Calculated properties

- FeAl$_3$Si$_2$(100) (Pbcn) on a ScNbO$_4$(110) (P2/c) substrate: r²SCAN+rVV10 with HSE06 band edges (remark: this method failed a lab check: a barrier's change between two metals on one substrate) Schottky barrier to the conduction band 0.61 eV, Schottky barrier to the valence band 4.53 eV
- ZnSiAs$_2$(110) (I$\bar{4}$2d)/ZnS(110) (F$\bar{4}$3m) heterojunction: HSE06 (remark: not checked against measurements) valence band offset (ZnSiAs$_2$ relative to ZnS) 1.62 eV, conduction band offset (ZnSiAs$_2$ relative to ZnS) -0.09 eV